First-principles data

Within HSE12, a (100)-oriented surface of Cs₂NbSeCl₅ in I4mm, No. 107 (3.6 Å slab) is found to have a calculated band gap of 3.3 eV.